DFT results

Formula  Theory  E<sub>surf</sub> [J m⁻²]  Δμ at which the surface clears [eV]  Mean surface stress τ [N/m]  Distance to the nearest boundary in the phase diagram [eV]  Segregation energy (E<sub>segr</sub>) [eV]
(001) surface of Ge-containing Si at +3% strain and a relative Sb chemical potential of −0.2 eV  Ours   (LDA)  0.621  -0.957  0.354  0.72  -0.0585